First-principles data

When rocksalt PbTe (Fm3̄m, cubic) (pressure: 2 GPa) is calculated with WC+SOC (remark: doubtful: the gap is so narrow that the bands may be crossed or inverted), the theoretical band-gap energy is 0.03 eV. In experiments on PbTe (rock salt, Fm-3m) at ambient pressure, the band gap is 0.31 eV (300 K).